{"formula": "(100) surface of TiN, initially bare, with 8.4 fluorine atoms added per square nanometer", "case": "recoil ejection of TiF from the surface, single trajectory, recoil energy 10.97 eV, whole TiF group kicked along the outward surface normal, 5 Ti–N bonds to the surface, group's Ti atom 1.77 Å below the topmost atom, 0.71 nm² cell, 0 K", "xc": "r2SCAN molecular dynamics", "force pulling the TiF back (at 85.65 fs) [eV/Å]": 1.55, "force pulling the TiF back (at 102.09 fs) [eV/Å]": 1.83, "force pulling the TiF back (at 121.74 fs) [eV/Å]": 1.09, "force pulling the TiF back (at 144.2 fs) [eV/Å]": 0.49, "force pulling the TiF back (at 169.46 fs) [eV/Å]": 0.38}